DFT results

tetragonal Mg4Sc5Rh (No. 123), (1 1 0) face, 9.2 Å film by AM05 (remark: doubtful: it includes the strain energy of another functional's geometry) → surface energy 1.27 J/m2
NbSi3C4 (Pm), P substituting for C (site 1 of 8), 1 in 16 by DFT (LDA) (remark: doubtful: it includes the strain energy of another functional's geometry) → substitution energy 1.07 eV